Calculated properties

hydroxylated monoclinic HfO2(-111), with 2.3 terminal OH and 2.3 bridging OH per nm², surface Hf atom (bonded to 6 O, and to N of the adsorbate; 1.8 Å below the adsorbate-free surface's top heavy atom) beside intact adsorbed NMe3, coverage 0.76 per nm² | HSE06 ΔSCF on r2SCAN+rVV10 geometries (remark: its lab check passed, but had no case like this; less sure for a transition metal in a compound) | core-level Hf 4f7/2 binding-energy shift (relative to the substrate's own line) -0.13 eV
dried a-SiO2 with strained, exposed Si atoms and 1.4 free OH groups per nm², Hf atom (bonded to 4 Cl, and to O of the surface) of intact adsorbed HfCl4, coverage 0.69 per nm² | r2SCAN ΔSCF on r2SCAN+rVV10 geometries (remark: not checked against measurements; one small patch, and a learned potential made the glass; the surface is metastable, as it has a lower form; at best metastable, as a reacted form is lower; less sure for a transition metal in a compound) | core-level Hf 4f7/2 binding-energy shift (relative to Hf bonded to 4 Cl in gaseous HfCl4) -0.81 eV | initial-state part of the Hf 4f7/2 shift (relative to Hf bonded to 4 Cl in gaseous HfCl4) -0.08 eV | final-state (screening) part of the Hf 4f7/2 shift (relative to Hf bonded to 4 Cl in gaseous HfCl4) -0.73 eV
clean TiN(100), Hf atom (bonded to 4 I, and to N of the surface) of intact adsorbed HfI4, coverage 0.86 per nm² | PBEsol ΔSCF on r2SCAN+rVV10 geometries (remark: not checked against measurements; less sure for a transition metal in a compound) | core-level Hf 4f7/2 binding-energy shift (relative to Hf bonded to 4 I in gaseous HfI4, after adding the adsorbate-free surface's work function) -4.55 eV
H-terminated Si0.5Ge0.5(100)-(2×1) (one H per dimer atom), Hf atom (in Cl3Hf; bonded to 3 Cl, and to Si of the surface) of the adsorbed product of the step Si-H* + HfCl4 → Si-HfCl3* + HCl, coverage 0.82 per nm² | HSE06 ΔSCF on r2SCAN+rVV10 geometries (remark: not checked against measurements; one random arrangement of the alloy; the product may have lower forms; less sure, as electrons probably drifted into a level that the hole pulls down; less sure for a transition metal in a compound) | core-level Hf 4f7/2 binding-energy shift (relative to Hf bonded to 4 Cl in gaseous HfCl4) -2.75 eV